First-principles data

Q: What does HISS give for the (110) surface of Ti2Ru5Al3 (P2/m) (8.3 Å film)?
A: The DOS near E_F (about ±0.2 eV) is 0.191 states/eV per atom.

Task: estimate the rMS-RPBEl result for Sc2Cu2Sn (Cmmm).
Answer: DOS near E_F (about ±0.2 eV) 0.732 states/eV per atom

Q: What does TM give for intermetallic Au5Ag(10-10) surface (P-62m) (17.2 Å film)?
A: The DOS near E_F (about ±0.2 eV) is 0.299 states/eV per atom.

Q: What does PBEsol give for intermetallic PtAu8(0 0 1) surface (I4/mmm) (6.1 Å film) (remark: doubtful)?
A: The DOS near E_F (about ±0.2 eV) is 0.303 states/eV per atom.

Q: What does PBEsol give for the (010) surface of Co6GaAl5 (Cmmm) (18.0 Å film)?
A: The DOS near E_F (about ±0.2 eV) is 0.492 states/eV per atom.

Q: What does PBEsol give for intermetallic RuPtNi2(1 1 0) surface (P4/mmm) (5.6 Å film) (remark: doubtful)?
A: The DOS near E_F (about ±0.2 eV) is 1.514 states/eV per atom.

Task: estimate the r2SCAN+D3(BJ) result for intermetallic ScHfIrCu(1 1 0) surface (F-43m) (4.5 Å film).
Answer: DOS near E_F (about ±0.2 eV) 0.908 states/eV per atom

Task: estimate the r²SCAN result for a (11-20) film of Sc2Ag2C (about 10 Å thick (on the ordered crystal's own axes), with Lu for the outermost Sc).
Answer: DOS near E_F (about ±0.2 eV) 0.432 states/eV per atom

Task: estimate the HSE06 result for intermetallic VIr2Zn(1 1 0) surface (P4/mmm) (3.9 Å film).
Answer: DOS near E_F (about ±0.2 eV) 0.581 states/eV per atom

Q: What does HSEsol+SOC give for intermetallic Au2AgIn(1 0 0) surface (I-4m2) (10.2 Å film) (remark: doubtful)?
A: The DOS near E_F (about ±0.2 eV) is 0.261 states/eV per atom.

Task: estimate the HSE06 result for intermetallic Mg4Pt5Al(1 1 0) surface (P4/mmm) (8.3 Å film).
Answer: DOS near E_F (about ±0.2 eV) 0.284 states/eV per atom

Q: What does r2SCAN+SOC give for intermetallic VPt3Zn2(1 1 0) surface (P4/mmm) (7.8 Å film)?
A: The DOS near E_F (about ±0.2 eV) is 0.667 states/eV per atom.

Q: What does PBEsol give for BaIr2As2 (barium iridium arsenide) (I4/mmm)?
A: The DOS near E_F (about ±0.2 eV) is 0.546 states/eV per atom.

Task: estimate the PBEsol result for intermetallic ScPtIn2 (I4/mmm) (remark: doubtful).
Answer: DOS near E_F (about ±0.2 eV) 0.522 states/eV per atom

Q: What does r²SCAN give for a (100) film of Zr3Ga3Al (about 10 Å thick (on the ordered crystal's own axes), with In for the outermost Al)?
A: The DOS near E_F (about ±0.2 eV) is 0.410 states/eV per atom.

Q: What does HISS give for the (010) surface of La6CO5 (C2/m) (5.5 Å film)?
A: The DOS near E_F (about ±0.2 eV) is 0.729 states/eV per atom.